Crystal; Space group; Method; Result
Rb2LiNp2Se6; C2/m; r²SCAN+rVV10; "nearest-neighbour Np–Se distance 2.77 Å; nearest-neighbour Li–Se distance 2.89 Å; nearest-neighbour Rb–Se distance 3.41 Å"
TiSeS; R3m; r²SCAN+rVV10; "nearest-neighbour Ti–S distance 2.41 Å; nearest-neighbour Ti–Se distance 2.56 Å"
CaNi₂O₄; Pbcm; r²SCAN+U; "nearest-neighbour Ni–O distance 1.87 Å; nearest-neighbour Ca–O distance 2.23 Å"
LiTl2MnBr6; P21/c; r²SCAN+U+rVV10; "nearest-neighbour Mn–Br distance 2.51 Å; nearest-neighbour Li–Br distance 2.53 Å; nearest-neighbour Tl–Br distance 3.30 Å"
Sr2AgAu3In4; P-4m2; r²SCAN; "nearest-neighbour Au–In distance 2.71 Å; nearest-neighbour Ag–In distance 2.76 Å; nearest-neighbour Sr–Au distance 3.55 Å"
La₃Sc₇Pt₄; C2/m; r²SCAN; "nearest-neighbour Sc–Pt distance 2.70 Å; nearest-neighbour La–Pt distance 3.08 Å"
CaY₂H₈; Immm; r²SCAN; "smallest hydrogen–hydrogen separation d_min 2.18 Å; nearest-neighbour Y–H distance 2.20 Å; nearest-neighbour Ca–H distance 2.24 Å"
Cs2VBr4Cl2; Fmmm; r²SCAN+U+rVV10; "nearest-neighbour V–Cl distance 2.30 Å; nearest-neighbour V–Br distance 2.49 Å; nearest-neighbour Cs–Br distance 3.68 Å"
CsTl₂TeSe; P2₁/m; r²SCAN+rVV10; "nearest-neighbour Tl–Se distance 2.79 Å; nearest-neighbour Tl–Te distance 3.03 Å; nearest-neighbour Cs–Se distance 3.64 Å"
NaCl-type cesium hydride; -; r²SCAN+rVV10; nearest-neighbour Cs–H distance 3.14 Å
Rb₄Hg₃F₁₀; I4/mmm; r²SCAN; "nearest-neighbour Hg–F distance 2.24 Å; nearest-neighbour Rb–F distance 2.70 Å"
La₅Ni₂Ge₅; C2/m; r²SCAN; "nearest-neighbour Ni–Ge distance 2.40 Å; smallest germanium–germanium separation d_min 2.73 Å; nearest-neighbour La–Ni distance 3.05 Å; nearest-neighbour La–Ge distance 3.11 Å"
CsTlInCl₃; C2/m; r²SCAN+rVV10; "nearest-neighbour In–Cl distance 2.76 Å; nearest-neighbour Tl–Cl distance 2.91 Å; nearest-neighbour Cs–Cl distance 3.36 Å"
WCoPt₆; C2/m; r²SCAN; "nearest-neighbour W–Pt distance 2.72 Å; smallest platinum–platinum separation d_min 2.73 Å; nearest-neighbour Co–Pt distance 2.76 Å"
RbTlBr₂Cl; I4/mcm; r²SCAN+rVV10; "nearest-neighbour Tl–Cl distance 2.76 Å; nearest-neighbour Tl–Br distance 2.88 Å; nearest-neighbour Rb–Br distance 3.52 Å"
NbVAs₂; Pnma; r²SCAN; "nearest-neighbour V–As distance 2.45 Å; nearest-neighbour Nb–As distance 2.64 Å"
Sc₂HfGa; P4/mmm; r²SCAN; "nearest-neighbour Sc–Ga distance 2.91 Å; nearest-neighbour Sc–Hf distance 3.18 Å"
Ag6MoF12; R-3; r²SCAN; "nearest-neighbour Mo–F distance 1.89 Å; nearest-neighbour Ag–F distance 2.20 Å"
Cs₆Ho₂₁S₃₄Cl; C2/m; r²SCAN+rVV10; "nearest-neighbour Ho–S distance 2.60 Å; nearest-neighbour Cs–Cl distance 3.37 Å"
Zr₆RhIn; R-3; r²SCAN; "smallest zirconium–zirconium separation d_min 2.75 Å; nearest-neighbour Zr–Rh distance 2.78 Å; nearest-neighbour Zr–In distance 3.14 Å"
Ba₇PdBi₂O₂; I4/mmm; r²SCAN+rVV10; "nearest-neighbour Ba–O distance 2.66 Å; nearest-neighbour Ba–Bi distance 3.57 Å; nearest-neighbour Ba–Pd distance 3.74 Å"
Cs₂Al₂O₃F₂; C2/m; r²SCAN; "nearest-neighbour Al–O distance 1.73 Å; nearest-neighbour Al–F distance 1.75 Å; nearest-neighbour Cs–O distance 3.07 Å"
SrAgAu2Ga; I-4m2; r²SCAN; "nearest-neighbour Ag–Au distance 2.73 Å; nearest-neighbour Au–Ga distance 2.73 Å; nearest-neighbour Sr–Au distance 3.31 Å"
TiW₂; I4/mmm; r²SCAN; "smallest tungsten–tungsten separation d_min 2.68 Å; nearest-neighbour Ti–W distance 2.78 Å"